DFT results

DFT-HSE06 run on Ni3SrGe2 (C2/m, monoclinic) finished: calculated band gap Eg = 0.00 eV
DFT-r2SCAN run on Y2Ir4ZnGa3 (P-4m2) finished: density of states at the Fermi energy = 0.40 per eV per atom
DFT-r2SCAN run on Hf3Cr2Ga6 (Pmmn) finished: Bader partial charge averaged over Hf sites = 1.35 e, Bader partial charge averaged over Cr sites = 0.32 e, Bader partial charge averaged over Ga sites = -0.78 e
r²SCAN+rVV10 run on CrTa2SeS5 (Cm) finished: elastic modulus c46 = 2.8 GPa